Compound & Space group & Functional & Remark & Energy of mixing from Pt and Ru in the Fm-3m structure [meV/atom] \\
\hline
RuPt & P4/mmm, No. 123 & WC & doubtful: it includes the strain energy of another functional's geometry & 15.49 \\